Calculated properties

Q: What does r2SCAN+rVV10 give for CaSn3S4 (Pm)?
A: The electric field gradient V_zz at Ca is -1.02 ×10²¹ V/m², the quadrupole asymmetry parameter for calcium is 0.26, the absolute value of the nuclear quadrupole coupling constant of calcium is 1.01 MHz and the highest pure quadrupole resonance frequency of calcium is 0.215 MHz.